Task: estimate the DFT (r2SCAN) result for ordered Ge0.125Si0.875 in Amm2, orthorhombic.
Answer: speed of sound (shear waves, polycrystal) 4.983 km/s and Debye temperature derived from elastic moduli 600.0 K